## Si(110) surface covered with SiO₂, Si dangling bond (backed by three Si, a centre of the Pb family) near the interface, 0.9 Å into the Si from interface 1, total charge 0, reaction: Si• + H2S → Si-SH + H
r2SCAN + harmonic transition-state theory results
remark: one path at one site in one model; the bonds that change differ from those named; the released atom ends up bonded, not free; the products have a lower arrangement; only H's modes are counted, with one too many at the saddle; no tunnelling; not checked against measurements
kinetic isotope effect on the reverse rate, hydrogen over deuterium (at 125 °C): 2.0
kinetic isotope effect on the reverse rate, hydrogen over deuterium (at 400 °C): 1.4